Simulation summary

BaCa2SrTaNbO9 (P3m1) was studied in PBEsol (remark: doubtful: the cell and its end members may not have kept one structure), where its alloy formation enthalpy from the P3m1 parent compounds Ba₃SrTaNbO₉ and Ca₃SrTaNbO₉ equals 3.525 meV atom⁻¹.

Ba₂CaSrTaNbO₉ (P3m1) was studied in MACE-MPA-0 (machine-learned potential) (remark: doubtful: the cell and its end members may not have kept one structure), where its alloy formation enthalpy from the P3m1 parent compounds Ba₃SrTaNbO₉ and Ca₃SrTaNbO₉ equals 16.51 meV atom⁻¹.